compound & space group & case & functional & result \\
\hline
silver tin antimonide Ag$_{6}$SnSb & P4/mmm & lead at the tin position, sublattice concentration 1/4 & MACE-MPA-0 (machine-learned potential) & substitution energy 0.3 eV \\
NaTmS2O8 & P21/m & - & HISS & calculated band gap 5.8 eV \\
intermetallic Ca$_{2}$Ga$_{2}$Al$_{5}$ & P4/mmm & neutral gallium-on-aluminum antisite defect (10-fold site), 36 atoms per supercell & LDA & density of states within about 0.4 eV of the Fermi level 0.318 states/eV per atom \\
intermetallic Mg$_{5}$Pd & P31m & - & r2SCAN & density of states within about 0.4 eV of the Fermi level 0.363 states/eV per atom \\
AlB2-type ScB$_{2}$ & P6/mmm & selenium at the boron position, sublattice concentration 1/16 & LDA & density of states within about 0.4 eV of the Fermi level 0.267 states/eV per atom \\
Ca$_{2}$CrSbO$_{6}$(010) slab & P2$_{1}$/c & thickness t = 11.0 Å & r2SCAN & largest spin moment on one atom 2.466 μB \\
RaAs$_{2}$O$_{6}$(11$\bar{2}$0) slab & P$\bar{3}$1m & thickness t = 9.9 Å & HISS+SOC & electron affinity 2.8 eV \\
NiTeO2 & P1 & - & TASK & largest spin moment on one atom 1.429 μB \\